Calculated properties

Compound & Space group & Theory & Average volume per atom [Å3/atom] \\
\hline
GaAlP2 & P-4m2, tetragonal & PBE+D3 & 20.8 \\